Calculated properties

TiAlN2 (space group I41/amd), I at a vacancy trap on the N sublattice, I next to 3 Al, 3 Ti and 10 N | r2SCAN | Bader charge on I -0.85 e | Bader atomic volume of iodine 20.2 Å³
bare GaN (10-10) substrate, I atom (bonded to Ga of the surface) of reacted SiH2I2 (split into H2ISi (on Ga and N) and I (on Ga)), adsorbed at a surface density of 1.01 × 10¹⁴ per cm² | r²SCAN on r²SCAN+rVV10 geometries (remark: other products may be lower) | Q_Bader of I (ground state) -0.45 e | net Bader charge of the core-ionized iodine atom, core-hole charge included 0.16 e | gain in QTAIM electron population of the adsorbate due to the core hole (exaggerates the charge transfer) 0.32
TiC (space group Fm-3m), I trapped at a vacancy of Ti, I next to 6 C | r2SCAN | Bader charge on I 1.45 e | Bader atomic volume of iodine 13.7 Å³
IrSi (iridium monosilicide) (space group Pnma), I at a vacancy trap on the Ir sublattice, iodine with 6 Si and 4 Ir in its coordination shell | r2SCAN | Bader charge on I -0.25 e | Bader atomic volume of iodine 21.8 Å³
TiSi (titanium monosilicide) (space group Pnma), I diffusing interstitially, at rest I takes a site of Si and pushes that atom out, at the highest saddle for diffusion along [100], I next to 6 Ti and 3 Si, host Si/Ti displaced off the lattice sites | r2SCAN | Bader charge on I -0.79 e | Bader atomic volume of iodine 23.4 Å³